First-principles data

Within r²SCAN+rVV10, a single Mo adatom on freestanding graphene with one C vacancy, lattice expanded 4% in both in-plane directions (remark: not checked against measurements; leaving the opening costs more) is found to have a barrier to pass through the sheet from where it lands of 2.64 eV.

Within HSE06+rVV10 on r²SCAN+rVV10 geometries, lone palladium atom on a free-standing one-layer GaS membrane with one missing S atom in the top face (remark: not checked against measurements; from below, a trap on the path costs more to leave) is found to have a barrier to pass through the sheet from where it lands (from above) of 2.95 eV and a barrier to pass through the sheet from where it lands (from below) of 0.42 eV.

Within RPBE on r²SCAN+rVV10 geometries, Au adatom on porous free-standing graphene lacking one six-atom ring, with 6 in-plane O atoms taking the place of the rim atoms (remark: not checked against measurements; the saddle is unconfirmed) is found to have a barrier to pass through the sheet from where it lands of 0.84 eV.

one Zn adatom on unsupported monolayer graphene bearing a divacancy in the 555-777 configuration was studied in HSE06+rVV10 on r²SCAN+rVV10 geometries (remark: not checked against measurements), where its barrier to pass through the sheet from where it lands equals 5.22 eV.

one Pt atom on free-standing graphene with a divacancy whose 4 rim atoms each carry one H was studied in r²SCAN+rVV10 (remark: not checked against measurements; a trap on the path costs more to leave; the highest hop lies on one face, not in the crossing), where its barrier to pass through the sheet from where it lands equals 0.96 eV.

K adatom on freestanding h-BN monolayer with a one-ring, six-atom pore, 6 rim atoms each bonded to one H was studied in HSE06+rVV10 on r²SCAN+rVV10 geometries (remark: not checked against measurements), where its barrier to pass through the sheet from where it lands equals 1.84 eV.

Within rev-vdW-DF2 on r²SCAN+rVV10 geometries, Re adatom on a free-standing 1H-MoS2 monolayer containing a single top-layer S vacancy (remark: not checked against measurements; from below, a trap on the path costs more to leave; assumes that the spin changes freely) is found to have a barrier to pass through the sheet from where it lands (from above) of 3.14 eV and a barrier to pass through the sheet from where it lands (from below) of 0.72 eV.

one Pt atom on free-standing monolayer 1H-MoS2 with a 21.8° tilt boundary of pentagons and heptagons, with Mo-Mo bonds was studied in r²SCAN+rVV10 (remark: not checked against measurements; leaving the opening costs more), where its barrier to pass through the sheet from where it lands equals 1.60 eV.

one Ta atom on a substrate-free 1T-HfS2 single layer with an isolated S vacancy in the upper atomic plane of S was studied in rev-vdW-DF2 on r²SCAN+rVV10 geometries (remark: not checked against measurements), where its barrier to pass through the sheet from where it lands (from above) equals 1.96 eV and its barrier to pass through the sheet from where it lands (from below) equals 2.44 eV.

one Ir atom on a free-standing 1H-WSe2 monolayer with a top-bottom Se vacancy pair at the closest possible separation was studied in RPBE on r²SCAN+rVV10 geometries (remark: not checked against measurements; leaving the opening costs more), where its barrier to pass through the sheet from where it lands equals 1.08 eV.

Within r²SCAN+rVV10, one V atom on free-standing graphene with a divacancy (remark: not checked against measurements; leaving the opening costs more) is found to have a barrier to pass through the sheet from where it lands of 0.85 eV.

Within rev-vdW-DF2 on r²SCAN+rVV10 geometries, one Co atom on a substrate-free 1T-PtSe2 single layer with an isolated Se vacancy in the upper atomic plane of Se (remark: not checked against measurements; from below, a trap on the path costs more to leave; assumes that the spin changes freely) is found to have a barrier to pass through the sheet from where it lands (from above) of 1.94 eV and a barrier to pass through the sheet from where it lands (from below) of 0.94 eV.

Within rev-vdW-DF2 on r²SCAN+rVV10 geometries, single Co atom on freestanding pristine monolayer SnS2 in the 1T phase (remark: not checked against measurements) is found to have a barrier to pass through the sheet from where it lands of 2.07 eV.

Within rev-vdW-DF2, Y adatom on free-standing 1L 1H-TaS2 with one V_Ta point defect (remark: not checked against measurements; a trap on the path costs more to leave; leaving the opening costs more) is found to have a barrier to pass through the sheet from where it lands of 0.08 eV.

Within HSE06+rVV10 on r²SCAN+rVV10 geometries, one W atom on free-standing monolayer 1H-MoS2 with two S vacancies, one in each face and as close as they can be (remark: not checked against measurements; leaving the opening costs more) is found to have a barrier to pass through the sheet from where it lands of 2.77 eV.

one Fe atom on free-standing monolayer 1T-SnS2 with two S vacancies, one in each face and as close as they can be was studied in rev-vdW-DF2 on r²SCAN+rVV10 geometries (remark: not checked against measurements; assumes that the spin changes freely), where its barrier to pass through the sheet from where it lands equals 1.71 eV.

Within r²SCAN+rVV10, one Ru atom on free-standing single-layer h-BN with one missing B atom, under 4% biaxial tensile strain (remark: not checked against measurements; leaving the opening costs more) is found to have a barrier to pass through the sheet from where it lands of 1.05 eV.

Within r²SCAN+rVV10, one V atom on substrate-free monolayer 1H-WS2 with one vacant W site (remark: not checked against measurements; a trap on the path costs more to leave; leaving the opening costs more) is found to have a barrier to pass through the sheet from where it lands of 0.01 eV.

one Ti atom on free-standing monolayer 1H-MoS2 with two S vacancies, one in each face and as close as they can be was studied in rev-vdW-DF2 on r²SCAN+rVV10 geometries (remark: not checked against measurements), where its barrier to pass through the sheet from where it lands equals 3.50 eV.

Within RPBE on r²SCAN+rVV10 geometries, Ru adatom on free-standing 1L 1H-WS2 with one V_W point defect (remark: not checked against measurements; a trap on the path costs more to leave; leaving the opening costs more) is found to have a barrier to pass through the sheet from where it lands of 0.17 eV.

an isolated Pb atom on unsupported graphene with a tetravacancy centred on one C site, its three neighbours also missing was studied in rev-vdW-DF2 on r²SCAN+rVV10 geometries (remark: not checked against measurements), where its barrier to pass through the sheet from where it lands equals 2.56 eV.

Within r²SCAN+rVV10, one Zn atom on free-standing monolayer 1H-MoS2 with one S vacancy in the upper face (remark: not checked against measurements; assumes that the spin changes freely) is found to have a barrier to pass through the sheet from where it lands (from above) of 4.97 eV and a barrier to pass through the sheet from where it lands (from below) of 4.09 eV.

one Mo atom on a free-standing octahedral (1T) SnS2 monolayer missing one S atom from the upper face and a nearest S atom from the lower face was studied in r²SCAN+rVV10 (remark: not checked against measurements), where its barrier to pass through the sheet from where it lands equals 1.75 eV.

one Pd atom on free-standing monolayer h-BN with a 21.8° tilt boundary of pentagons and heptagons, with N-N bonds was studied in rev-vdW-DF2 on r²SCAN+rVV10 geometries (remark: not checked against measurements), where its barrier to pass through the sheet from where it lands (from above) equals 2.96 eV and its barrier to pass through the sheet from where it lands (from below) equals 2.94 eV.

Within RPBE on r²SCAN+rVV10 geometries, one Rh atom on free-standing graphene with a six-atom hole (one ring) whose 6 rim atoms each carry one F (remark: not checked against measurements; a trap on the path costs more to leave) is found to have a barrier to pass through the sheet from where it lands of 1.60 eV.

Mn (single atom) / free-standing 1L h-BN with one V_B was studied in HSE06+rVV10 on r²SCAN+rVV10 geometries (remark: not checked against measurements; leaving the opening costs more), where its barrier to pass through the sheet from where it lands equals 0.62 eV.

single Ir atom on freestanding pristine monolayer PtSe2 in the 1T phase was studied in rev-vdW-DF2 on r²SCAN+rVV10 geometries (remark: not checked against measurements; may not be converged; a trap on the path costs more to leave), where its barrier to pass through the sheet from where it lands equals 0.79 eV.

Within RPBE on r²SCAN+rVV10 geometries, one vanadium atom on an unsupported 1H-MoS2 monolayer with two neighbouring columns of sulfur removed (remark: not checked against measurements; a trap on the path costs more to leave; assumes that the spin changes freely; leaving the opening costs more) is found to have a barrier to pass through the sheet from where it lands of 1.63 eV.

Within rev-vdW-DF2 on r²SCAN+rVV10 geometries, one indium atom on an unsupported 1H-MoSe2 monolayer with two neighbouring columns of selenium removed (remark: not checked against measurements; leaving the opening costs more) is found to have a barrier to pass through the sheet from where it lands of 0.69 eV.

one Zr atom on free-standing pristine monolayer 1T-TiS2 was studied in RPBE on r²SCAN+rVV10 geometries (remark: not checked against measurements), where its barrier to pass through the sheet from where it lands equals 1.55 eV.

Within rev-vdW-DF2 on r²SCAN+rVV10 geometries, Au adatom on free-standing 1L 1H-WSe2 with one V_W point defect (remark: not checked against measurements; from below, a trap on the path costs more to leave; leaving the opening costs more; this method shows no barrier at that structure) is found to have a barrier to pass through the sheet from where it lands (from above) of -0.03 eV and a barrier to pass through the sheet from where it lands (from below) of -0.03 eV.

Within rev-vdW-DF2 on r²SCAN+rVV10 geometries, Sr single atom on pristine GaS monolayer, free-standing (remark: not checked against measurements; a trap on the path costs more to leave) is found to have a barrier to pass through the sheet from where it lands of 3.19 eV.